When orthorhombic BaGa4O7 (barium gallium oxide) in Pmn21, no. 31 is calculated with SevenNet-l3i5 (machine-learned potential), the volume is 15.1 Å^3/atom.

We ran MACE-MPA-0 (machine-learned potential) on Cu4ZnCdSi2S4Se4 in P1 (+1% uniaxial strain along [010]) and found that its strain-induced change in total energy is 0.417 meV per atom and its uniaxial stress (tension positive) is 0.650 GPa.

We ran PET-OMat-S (machine-learned potential) on orthorhombic FeMnNi3 intermetallic in Imm2, no. 44 (remark: without LO-TO splitting) and found that its highest-frequency Γ mode without LO–TO splitting is 264 1/cm.

We ran PBEsol on tetragonal Al7P5As2 in I-4m2, no. 119 and found that its volume is 21.1 Å^3/atom.